First-principles data

crystal, system, functional, remark, result
initially clean a-HfO2 after O → 2 Br exchange at 2.5 O sites per nm², 1.20 nm² cell, r2SCAN+rVV10, "a rebuilt layer, which a real surface needn't reach; one patch of a glass that a learned potential made", no. of broken back bonds (whole cell) 1
substitutional W atom in the top layer of Ir(111), -, rev-vdW-DF2, -, vertical offset of W above the highest atoms of the clean substrate -0.02 Å; off-centre displacement of the tungsten atom 0.02 Å; W–Ir NN distance 2.64 Å; Bader effective charge of W 1.10 e; max. host atom displacement 0.04 Å
a-Si3N4 with 4.3 NH2/nm² and 4.3 NH/nm², "RuO4 adsorbed on a full inhibitor layer of CF3COOH (bound by CF3COOH + NH2* → C2O2F3* + NH3; 3.4 per nm²), less one molecule per cell,, 1.16 nm² cell", transition-state theory on optB88-vdW//r2SCAN+rVV10, not checked against measurements; one patch of a glass that a learned potential made; the slab has a lower form; with estimated vibrations, "Arrhenius desorption activation energy of the intact molecule at 250 °C 0.53 eV; log10[k_des,mol (s⁻¹)] at 150 °C 9.0; log10[k_des,mol (s⁻¹)] at 250 °C 10.3; log10[k_des,mol (s⁻¹)] at 350 °C 11.1"
O-vacancy defect near the Hf0.5Zr0.5O2(100) (orthorhombic)/SiO2 (amorphous) interface, "5.0 Å into the amorphous SiO2 from interface 1, total charge 0, reaction: Si-Si + H2O → Si-OH + H-Si", r2SCAN + harmonic transition-state theory, "one path at one site in one model; may include a change elsewhere in the stack; the products have a lower arrangement; only H's modes are counted, with one too many at the saddle; no tunnelling; not checked against measurements", "kinetic isotope effect on the reverse rate constant, k_H/k_D, at 125 °C 0.9; kinetic isotope effect on the reverse rate constant, k_H/k_D, at 400 °C 0.9"
HfO2 (polar orthorhombic Pca2₁) doped with Sc on 6.25% of the cation sublattice and charge-balanced by vacancies on 1.56% of O sites, "(001) film at +1% biaxial strain, one quasi-random Hf30Sc2O63 cell, single domain, axis 1 the long one and 3 along the polarization as counted from fluorite", DFT-r2SCAN, not checked against measurements, stiffness matrix element C11 317 GPa; stiffness matrix element C22 389 GPa; stiffness matrix element C33 387 GPa; stiffness matrix element C23 121 GPa; stiffness matrix element C13 90 GPa; stiffness matrix element C12 111 GPa
organosilicate glass (SiCOH) with one methyl group to each Si (modelled as Si22C22O33H66), "reaction Si-O + HBr → Si-Br + H-O of one molecule with one Si-O bond, at one 1.63 Å bond picked as typical, with the attacked Si bonded to 3 O and 1 C, and the leaving O to 2 Si at an angle of 148° to the bond", r2SCAN+rVV10, this method missed its lab check on reaction energies; the glass is a bond-switching model, Δ_rG at 25 °C and gas partial pressures of 1 bar each 1.02 eV; Δ_rG at 400 °C and gas partial pressures of 1 bar each 1.57 eV; Δ_rG at 900 °C and gas partial pressures of 1 bar each 2.26 eV
alpha-BeO, "H replacing O (H_O), charge -1, H relaxed off the site, like an interstitial beside a vacancy, no free-carrier scattering, averaged over directions", PBEsol (partly with r2SCAN force constants) + T-matrix and Boltzmann transport, the same calculation in r2SCAN missed its lab check on dopants that give free carriers; the defect's scattering is probably a little low, critical defect concentration for a 10% drop in κ_L at 300 K 6.9e+18 cm⁻³; critical defect concentration for a 50% drop in κ_L at 300 K 8e+19 cm⁻³
hexagonal wurtzite ZnO(0001) surface hydroxylated with 5.6 bridge-bonded OH per nm², "reaction O-ZnEt* + O3 → O-Zn(OOOEt)* (oxidant's insertion; following O-H* + ZnEt2 → O-ZnEt* + C2H6; the grafted Zn is bonded to one O and one OH of the surface), 1.08 nm² cell", r2SCAN+rVV10, not checked against measurements; one determinant describes ozone poorly; the polar slab has an unscreened field, energy of the transition state above the separated reactants -1.39 eV; energy barrier of the reverse step 1.78 eV
"3-atom Mo cluster on bare Si0.5Ge0.5(100), with buckled dimers (p(2×2))", unreacted with the surface, DFT-PBEsol, the same calculation in r2SCAN+rVV10 missed its lab check; an atom lies within the surface; may include a change of the surface itself; rests on an intact structure that is metastable against reacting with the surface; the flat form isn't level, energy of the heaped or upright form less the flat-lying form -0.35 eV
gas-phase dissociation InBr3(NCMe) → InBr3 + MeCN, NCMe: acetonitrile, PBE0-D3(BJ)//ωB97X-D3(BJ), not checked against measurements, D_0 0.83 eV
amorphous SiC:H with a hydrogen content of 42 at.% (simulation cell Si40C44H60), "reaction Si-H + NH3 → Si-NH2 + H2 of one molecule with one Si-H bond, at one 1.48 Å bond picked as typical, with the attacked Si bonded to 1 H, 1 C and 2 Si, and the leaving H to 1 Si", r2SCAN on r2SCAN+rVV10 geometries, the same calculation in r2SCAN+rVV10 missed its lab check on reaction energies; the glass is a bond-switching model, "E_products − E_reactants (free molecule and empty glass as reactants, byproduct removed to the gas phase) 0.45 eV"
pristine (-111) facet of m-ZrO2, "intact adsorbed MeOH, coverage 0.75 per nm²", r2SCAN on r2SCAN+rVV10 geometries, -, ΔE_vac relative to the adsorbate-free surface -0.33 eV